DFT results

- Si(110) surface with its remaining dangling bonds terminated by H, reaction PH3(g) → PH2* + H* (dissociative adsorption) at two bonded surface atoms (bare Si and bare Si), slab model with a 1.25 nm² lateral cell: HSE06-D3(BJ)//r²SCAN+rVV10 with a ωB97M-V cluster correction (remark: not checked against measurements) precursor-state adsorption energy before reaction (negative = bound) -1.09 eV, E(product) − E(separated reactants) -2.46 eV